First-principles data

| compound | case | method | remark | relative stacking energy (AbA BaB set to zero) [meV per unit cell] | interlayer spacing d (between the facing atomic planes) [angstrom] |
|---|---|---|---|---|---|
| antiparallel bilayer of H-WTe2 midway between AbA BaB and AbA CbC stacking | stacking notation starts at the bottom, capitals mark anions | optB86b-vdW | not checked against measurements; sensitive to the choice of valence shells | 42.40 | 3.641 |